DFT results

Formula  Theory  Remark  log10(k′/s⁻¹), with k′ the pseudo-first-order rate constant at 100 Pa co-reactant and 200 °C  log10(k′/s⁻¹), with k′ the pseudo-first-order rate constant at 100 Pa co-reactant and 300 °C  log10(k′/s⁻¹), with k′ the pseudo-first-order rate constant at 100 Pa co-reactant and 400 °C
the gas-phase reaction AsH3 + NH3 → AsH2(NH2) + H2  transition-state theory on ωB97M-V//PBE0-D3(BJ)  not checked against measurements; the barrier from the reactants' complex may be much higher  -23.9  -19.1  -15.8